* a free-standing (100) film of 6 cation layers cut from monoclinic (P21/c) Hf0.5Zr0.5O2, Hf and Zr in alternate planes, in-plane lattice relaxed, with areas as cut, bare: HSE06 on r²SCAN+rVV10 geometries (remark: not checked against measurements) surface energy σ (mean of both faces) 1.71 J m-2, energy with respect to the bulk monoclinic (P21/c) phase 487.2 meV per cation, abs(E_vac(top face) − E_vac(bottom face)) 0.00 eV
* a free-standing (101) film of 5 cation layers cut from tetragonal (P42/nmc) HfO2, indexed on a 3.6 × 3.6 × 5.2 Å cell, with 5 H2O taken up on each face per 45 Å² cell: r²SCAN+rVV10 (remark: this method missed its lab check; it may have no barrier to the lower form; only metastable) surface energy σ (mean of both faces, relative to the crystal and free H2O at 0 K) -0.57 J m-2, reaction energy per H2O taken up by the bare film (negative if exothermic) -1.186 eV
* free-standing (101) slab of tetragonal (P42/nmc) ZrO2 with 5 cation layers, (a, b, c) = (3.6, 3.6, 5.2) Å for indexing, 2:1 Cl-for-O exchange on both faces, 1 O replaced per face per 45 Å² cell: PBEsol on r²SCAN+rVV10 geometries (remark: not checked against measurements) surface energy σ (mean of both faces, relative to the crystal and free HCl and H2O at 0 K) 0.48 J m-2, energy with respect to the bulk monoclinic (P21/c) phase and isolated HCl and H2O molecules at 0 K 216.1 meV per cation, polymorph energy of the bulk from which the slab was cut, measured from the monoclinic (P21/c) bulk 78.7 meV per cation, surface reaction energy for HCl on the bare film, per O swapped for 2 Cl with H2O eliminated (negative if downhill) -2.006 eV, abs(E_vac(top face) − E_vac(bottom face)) 0.00 eV
* a free-standing (01-12) film of 5 cation layers cut from α (corundum, R-3c) Al2O3, indexed on a 4.8 × 4.8 × 13.0 Å cell, bare: LDA on r²SCAN+rVV10 geometries (remark: not checked against measurements) surface energy σ (mean of both faces) 2.47 J m-2, energy relative to the bulk α (corundum, R-3c) phase 750.8 meV per cation, abs(E_vac(top face) − E_vac(bottom face)) 1.76 eV
* Ni2Al3 [P-3m1, trigonal], (01-11) surface, outer planes as cut: Al/Ni/Al/Al at depths of 0.0/0.5/0.9/1.9 Å, axes: 4.0 × 4.0 × 4.9 Å: optB88-vdW//rev-vdW-DF2 (remark: not checked against measurements) surface energy σ (at mid-range chemical potentials) 2.11 J m-2
* free-standing brookite TiO2 nanosheet with (100) faces and 6 cation layers, Miller indices referred to a 9.2 × 5.4 × 5.1 Å cell, 1 HCl adsorbed per 28 Å² surface cell on each side: one-shot HSE06 on r²SCAN+rVV10 orbitals and geometries (remark: not checked against measurements) surface energy σ (mean of both faces, relative to the crystal and free HCl at 0 K) 0.36 J m-2, reaction energy per HCl taken up by the bare film (negative if exothermic) -1.064 eV